Calculated properties

1. TlSO2Cl [P21]: r2SCAN+rVV10 atomic volume 23.0 Å³ per atom
2. triclinic SbBO3 [P-1]: r2SCAN+rVV10 number of electrons in occupied 2p states per O atom 5.0, oxygen 2p band centre (filled states only, valence band top at zero) -4.12 eV